Calculated properties

## rubidium hexafluoronickelate(IV) (Rb2NiF6) (space group Fm-3m), (001) biaxial strain, ε = +3%
AM05 results
remark: doubtful
electron effective mass: 4.20 m_e

## Tl2CsScF6 (space group I4/m)
LDA results
electron effective mass: 0.53 m_e